Computed values

amorphous HfO2 with 6.7 OH groups/nm², surface Hf atom (bonded to 7 O, and to Cl of the adsorbate; 3.3 Å below the adsorbate-free surface's top heavy atom) beside intact adsorbed SiMeCl3, surface concentration Γ = 0.84 nm⁻² / PBEsol ΔSCF on r²SCAN+rVV10 geometries (remark: its lab check passed, but had no case like this; one small patch, and a learned potential made the glass; at best metastable, as a reacted form is lower; a bond of the surface opens; less sure for a transition metal in a compound) / Hf 4f7/2 BE shift from the substrate signal 0.38 eV